{"formula": "SnSi3", "sg": "Pmmn", "case": "(100) surface, 10.1 Å film, hydrogen-capped", "xc": "HSE06", "calculated lowest direct band-gap energy E_dir [eV]": 1.701}